Computed values

Crystal & Space group & System & Functional & Remark & Binding energy (positive for attraction) [eV] \\
\hline
Cu & Fm-3m & Mo-S pair (Mo on Cu's site and S on Cu's site), 108-site supercell, 4.53 Å apart, on lattice sites 4.37 Å apart, sharing 2 host neighbours & PBEsol on rescaled r2SCAN geometries & the same calculation in r2SCAN missed its lab check on indium's pairs in Cu and Ag; the interaction reaches far, so further shells and periodic images may matter & 0.094 \\